First-principles data

With r²SCAN, we obtain for Y10Ga3Si3 in P-62m, no. 189 an intraband plasma frequency of 1.33 eV, a Fermi-surface rms average of vF of 1.96 ×10⁵ m/s, a resistivity–mean free path product (ρλ) of 59.5 ×10⁻¹⁶ Ω m², an ωp,min of 0.94 eV, a largest principal plasma frequency of 1.49 eV and a resistivity × MFP along the best axis of 47.1 ×10⁻¹⁶ Ω m².